DFT results

- cubic indium aluminum arsenide (InAl₃As₄) (P4̄3m): HSE06@PBE computed band gap 2.08 eV